Computed values

ordered In0.5Al0.5P in P-4m2, +1% biaxial strain in the (001) plane / WC / elastic strain energy: 1.488 meV per atom / average of the two in-plane principal stresses (tension taken as positive): 1.017 GPa
stannite Cu2HgSiTe4, -0.8% uniaxial strain along [100] / r2SCAN / elastic strain energy: 0.235 meV per atom / σ_uniaxial (tensile > 0): -0.336 GPa
β-Cu2HgI4 in I-42m, +1.5% uniaxial strain along [001] / PBEsol / elastic strain energy: 0.352 meV per atom / σ_uniaxial (tensile > 0): 0.238 GPa
B2NP in P-4m2, -1% uniaxial strain along [001] / PBEsol / elastic strain energy: 1.243 meV per atom / σ_uniaxial (tensile > 0): -4.532 GPa
B3NP2 in Imm2, +3% uniaxial strain along [010], other dimensions held / LDA / elastic strain energy: 13.12 meV per atom / σ_uniaxial (tensile > 0): 14.47 GPa
InGa4PAs4 in R3m, +0.75% biaxial strain in the (0001) plane / r2SCAN / elastic strain energy: 1.283 meV per atom / average of the two in-plane principal stresses (tension taken as positive): 1.159 GPa
MnPt8 in I4/mmm, +6.75% shear strain between [100] and [001] / MACE-MPA-0 (machine-learned potential) / elastic strain energy: 20.21 meV per atom / shearing stress: 6.247 GPa
scheelite lutetium orthovanadate, +2.4% biaxial strain in the (110) plane, other dimensions held / r²SCAN-L / elastic strain energy: 12.63 meV per atom / average of the two in-plane principal stresses (tension taken as positive): 7.599 GPa
Ag2B2SeTe3 in C2, +3% biaxial strain in the (001) plane, other dimensions held / LDA / elastic strain energy: 16.47 meV per atom / average of the two in-plane principal stresses (tension taken as positive): 4.014 GPa
CsRb2NbSe3Te in Cm, +2% uniaxial strain along [010] / PBEsol / elastic strain energy: 0.617 meV per atom / σ_uniaxial (tensile > 0): 0.250 GPa
BaSr5SSe3Te2 in Cm, -1.6% uniaxial strain along [100] / r²SCAN+D4 / elastic strain energy: 2.252 meV per atom / σ_uniaxial (tensile > 0): -1.385 GPa
B2 CoGa in Pm-3m, +1% biaxial strain in the (111) plane / MACE-MPA-0 (machine-learned potential) / elastic strain energy: 2.546 meV per atom / average of the two in-plane principal stresses (tension taken as positive): 3.344 GPa